DFT results

DFT-r2SCAN run on LaSmTa2O8 (C2) finished: ΔE_f = -3.52 eV/atom
HSE06 with spin-orbit coupling where it matters, averaged at 300 K run on CsAu (Fm-3m) finished: HSE06 mean hole effective mass m_h* = 0.52 m_0
DFT-HSE06 run on ZnBeTe2 (P-4m2) finished: computed electronic band gap = 2.51 eV
r2SCAN, at 300 K with vibrations run on Cr2ZrVO6 (R3) finished: mean atomic volume at T = 300 K (r²SCAN, lattice vibrations included) = 10.74 Å^3/atom